Simulation summary

r2SCAN+rVV10 predicts that atomic H adsorbed on hydroxylated hexagonal La2O3(0001), with 10.0 OH per nm² (coverage 0.83 per nm²) (remark: a self-trapped state could be lower; distant slab atoms move, so it may depend on the cell's size; one of several forms of this termination; the surface is metastable, as it has a lower form) has a shortest bond from adsorbate H to surface La of 2.48 angstrom and a shortest bond from adsorbate H to surface O of 1.00 angstrom.